Computed values

When vanadium (V, which isn't a vacancy) on Ti's site in rutile TiO2 in P42/mnm (charge -1, spin 1, about D2h symmetry, nucleus: Ti with 6 O at 1.93 to 2.00 Å, 3.57 Å from the atom with the most spin, mean of 4 alike) is calculated with HSE06 (remark: hardly checked against measurements for such a metal), the principal ⁴⁷Ti hyperfine value (smallest in size) is -0.28 MHz, the principal ⁴⁷Ti hyperfine value (middle in size) is -0.28 MHz, the principal ⁴⁷Ti hyperfine value (largest in size) is -0.77 MHz and the core-polarization part of the isotropic ⁴⁷Ti hyperfine coupling is 0.16 MHz.